Calculated properties

Compound  Symmetry  Method  Result
tetragonal ScZrAu2  P4/mmm  r²SCAN  Zr local moment 0.49 μB
tetragonal Na2SrPuF8  I-4m2  r2SCAN+U  Pu local moment 3.59 μB
Pu3Sb  Pm-3m  r2SCAN+rVV10  Pu local moment 5.63 μB; Sb local moment -0.18 μB
monoclinic Na4(O2)F5  C2/m  r²SCAN  O local moment 0.28 μB